Simulation summary

r2SCAN+rVV10 gives wurtzite AlN with Li on 8.33% of the cation sites and Si on 16.7% of the cation sites (stress-free, one quasi-random Al36Si8Li4N48 cell) (remark: this method missed its lab check) an in-plane optical dielectric constant (perpendicular to c) of 4.23 and an ε∞ parallel to c of 4.39.
r2SCAN+rVV10 predicts that the removal of one surface atom as GaCl3(g) on rearranged form of amorphous InGaZnO4 with OH, after replacing 3.4 OH per nm² by Cl (1.16 nm² cell) (remark: not checked against measurements; a rebuilt layer, which a real surface needn't reach; an upper bound; one patch of a glass that a learned potential made) has a minimum removal energy over the sites sampled, any ligands coming from the surface of 5.47 eV.
r2SCAN+rVV10 predicts that the (101) facet of polar orthorhombic HfO₂ (space group Pca21) (polar axis c, with water at a chemical potential of -1.0 eV from a free molecule's energy at 0 K, lowest termination found, mean of both sides, with H⁺ taken off on the polarization's positive face and H⁺ added on its negative one) (remark: this method missed its lab check) has a surface energy of 1.24 J/m².
r2SCAN + Boltzmann transport with a constant relaxation time predicts that the titanium oxide Ti₆O (P3̄1c, No. 163) (DFT-r2SCAN optimised crystal structure) (remark: this method missed its lab check on Hall coefficients for a constant mean free path) has an ordinary RH at 295 K (H ∥ a, low-field limit, negative if electron-like) of 3.58 ×10⁻¹⁰ m³/C, an ordinary Hall coefficient R0 in the low-field limit (T = 295 K, H ∥ c, negative for electrons) of -5.72 ×10⁻¹⁰ m³/C and an ordinary RH at 295 K (low-field limit, directional average, negative if electron-like) of 0.481 ×10⁻¹⁰ m³/C.
PW6B95-D3(BJ)//ωB97X-D3(BJ) predicts that the gas-phase reaction Mo(MeCp)(CO)(NO) + Si(OH)(NH2)3 → MoH(OSi(NH2)3)(MeCp)(CO)(NO) (second reactant: a molecular model of a silanol on nitride; surface modeled: silicon nitride) (remark: not checked against measurements) has a molar reaction enthalpy ΔrH at T = 298 K of -102.7 kJ mol⁻¹.
ωB97M-V/SMD//B3LYP-D4 with no outer waters predicts that aqueous [Au(C3H4N2)(H2O)]⁺ (linear, singlet, ligand bound by 1 ring N, protonated at ring N; ligand, in any protonation state: imidazole) has a net atomic charge of gold from intrinsic atomic orbitals of 0.53 e, an intrinsic atomic orbital charge on the imidazole ligand of 0.29 e, an IAO charge on the water ligand of 0.18 e and a q_IAO(most positive H) of 0.453 e.
r2SCAN + SOC gives ZrCo6Ge6 (P6/mmm) (r2SCAN structure) an average Fermi velocity of 3.71 ×10⁵ m/s.
ωB97M-V/C-PCM//B3LYP-D4 predicts that the reaction of CH₃C(O)OOH with SiH(OH)(GeH₃)₂ in water to give CH₃COOH and Si(OH)₂(GeH₃)₂ (undissociated species, c = 1 mol/L, pure H2O as implicit solvent only) (remark: checked against only a few measurements) has a change in Gibbs energy on reaction at 25 °C of -432.6 kJ mol⁻¹.
optB86b-vdW predicts that a single WS₂ sheet placed on a single polar sheet of CuInP₂Se₆ (2×2 top layer, 1×1 polar bottom layer strained to fit, its intrinsic dipole pointing to WS₂ above its Cu side) (remark: not checked against measurements) has a valence band edge referenced to the upper vacuum level of -5.469 eV and a conduction band minimum relative to the top vacuum level of -4.393 eV.
transition-state theory on optB88-vdW//r2SCAN+rVV10 predicts that the reaction Ru(cymene)(chd) → C16H21Ru* + H* (by C-H scission; Ru(cymene)(chd) = (1,3-cyclohexadiene)(p-cymene)ruthenium) at a full inhibitor layer of butanethiol (bound by BuSH → C4H9S* + ½ H2; 5.7 per nm²), less one molecule per cell, on pristine Ru(0001) (in-plane cell area 1.57 nm², pressure of the gas 10 Pa) (remark: not checked against measurements; an unconfirmed saddle; with estimated vibrations) has an Arrhenius activation energy at 250 °C, relative to the adsorbed state of 1.18 eV, a log10(k/s⁻¹) from the adsorbed state at 250 °C of 1.0, a decadic logarithm of the reverse reaction rate constant, k in s⁻¹, at 250 °C of 8.8 and a log10 of the reactive sticking probability at 250 °C of -8.7.
r2SCAN+rVV10 gives the reaction [C4H9S]* + SiH2I2 → I* + [C4H9S]SiH2I at a full inhibitor layer of butanethiol (bound by BuSH → C4H9S* + ½ H2; 5.6 per nm²) on bare (100) face of TiN (surface cell area 1.78 nm²) (remark: not checked against measurements; other bonds change too; the reference layer relaxed to a lower form) a final-state energy with products adsorbed, relative to reactants at infinite separation of 0.10 eV and a ΔEr for non-interacting reactants going to non-interacting products of 0.61 eV.
r2SCAN+rVV10 on rev-vdW-DF2 geometries predicts that an ordered monolayer of the thiol C11H24OS (R-SH → RS* + ½ H2, R = 11-hydroxyundecyl) on clean cobalt (0001) surface (packing density 3.81 molecules/nm², 1 per supercell) (remark: not checked against measurements; uncertain by about 0.2 μB) has an adsorbate-induced shift in the spin moment of the FM slab of 0.1 μB per molecule.
r2SCAN meta-GGA gives the Σ15 (5-12)[11-2] symmetric tilt grain boundary in diamond-cubic C (remark: not checked against measurements; a lower structure may exist) a work of separation W_sep to relaxed, clean crystal surfaces of 6.16 J/m^2.
r2SCAN with semicore states predicts that an O atom (bonded to 2 Ga and 1 Zn at 1.84 to 1.95 Å) in amorphous In-Ga-Zn oxide (In:Ga:Zn = 2:2:1) (defect-free, quenched sample 8) (remark: such values missed their lab check; a learned potential made the glass) has a C_Q(¹⁷O) of 5.14 MHz.
CCSD(T)//ωB97X-D3(BJ) gives the gas-phase dissociative electron attachment e⁻ + W(CO)2(NO) → W(CO)2⁻ + NO (remark: not checked against measurements; some of this molecule's thresholds have a large triples correction) a thermodynamic energy threshold E_thr at 0 K of 1.50 eV.
HSE06 hybrid DFT predicts that F on O's site next to interstitial H in alpha-Al2O3 (R-3c) (in its lowest form at each charge) (remark: the pair may not be bound; not checked against measurements) has a thermodynamic transition level ε(+2/0) relative to the valence band maximum at a hydrostatic volumetric strain of -1.5% of 4.921 eV, a thermodynamic transition level ε(+2/0) relative to the valence band maximum at a hydrostatic volumetric strain of +1.5% of 4.959 eV, an ε(+2/0) − E_VBM for the lowest-energy orientation under [100] uniaxial stress at -1% strain of 4.923 eV and an ε(+2/0) − E_VBM for the lowest-energy orientation under [100] uniaxial stress at +1% strain of 4.881 eV.
r2SCAN with HSE06 band edges predicts that an interstitial platinum atom in wurtzite aluminum nitride (P6₃mc, No. 186) (remark: a lower state may be missing; spin-orbit coupling matters here, and is left out; less sure for a partly filled d or f shell; the host's gap may be too narrow) has a (+1/0) thermodynamic transition level above the valence band edge of 1.95 eV and a donor ionization energy (+1/0) of 3.64 eV.
PBEsol on r2SCAN geometries gives slip by 1/2[1-10] on (111) in ZnS (F-43m) (in the shuffle set, with 2×10²⁰ free electrons per cm³) (remark: not checked against measurements) an unstable stacking-fault energy, relaxed only along the normal of 917 mJ/m².
ωB97M-V//PBE0-D3(BJ) predicts that the gas-phase reaction VCp2 → VCp + Cp (remark: not checked against measurements) has a BDE_298 of 503.1 kJ mol⁻¹, a Gibbs free energy of reaction at 298 K and 1 bar of 442 kJ mol⁻¹, a Gibbs free energy of reaction at 500 K and 1 bar of 399 kJ mol⁻¹ and a Gibbs free energy of reaction at 700 K and 1 bar of 357 kJ mol⁻¹.
B2GP-PLYP-D3(BJ)//ωB97X-D3(BJ) predicts that electron-impact ion-pair formation from gas-phase ZrCl₄(AsH₃) producing ZrCl₄⁻ and AsH₃⁺ (remark: not checked against measurements) has a thermodynamic energy threshold E_thr at 0 K of 8.56 eV.
r2SCAN+rVV10 gives the reaction SiH2(g) → SiH2* (addition to dangling bonds; one Si atom bonds to the bare site) at a bare Si atom on otherwise H-covered 4H-SiC(0001) (a neighbouring Si bears H, 0.98 nm² cell) a d(Si-Si) of the new bond, product of 2.35 Å.
r2SCAN ΔSCF on r2SCAN+rVV10 geometries gives a surface Ta atom (bonded to 5 N, and to C of the adsorbate; 0.5 Å below the adsorbate-free surface's top heavy atom; one of 2 alike) beside reacted InMe3 (split into CH3In (on Ta) and 2 × CH3 (on Ta)) on clean c-TaN(100) with a distorted structure (0.65 nm⁻² coverage) (remark: its lab check passed, but had no case like this; the thin slab distorts; the surface is metastable, as it has a lower form; the slab is probably too thin, so it may be 0.4 eV off; other products may be lower) an EB(Ta 4f7/2) − EB(substrate Ta 4f7/2) of -0.17 eV, a Ta 4f7/2 core-level shift excluding final-state screening, relative to the same line of the substrate of -0.26 eV and a final-state term of ΔEB(Ta 4f7/2) relative to the substrate peak of 0.09 eV.
r2SCAN+rVV10 gives the reaction GeH4(g) → GeH3* + H* (dissociative adsorption; GeH3 goes to the N atom and H to the Ga atom) at two bonded surface atoms (bare Ga and bare N) on clean GaN(10-10) (1.32 nm² cell) a length of the newly formed Ge-N bond in the product of 1.86 Å and a length of the newly formed H-Ga bond in the product of 1.55 Å.
HSE06 ΔSCF on r2SCAN geometries predicts that tantalum on the hafnium site in HZO (HfZrO₄) (Pc, No. 7) (polar orthorhombic phase, Hf and Zr in alternate (001) planes, charge +1, atom: O with 1 Ta at 1.93 Å, 1 Hf at 2.22 Å and 1 Zr at 2.27 Å, 1.9 Å from the defect) (remark: such values missed their lab check) has a ΔEB(O 1s) relative to the same site in the perfect lattice of 0.59 eV and a ΔEB(O 1s) relative to the perfect-crystal O site average of 0.35 eV.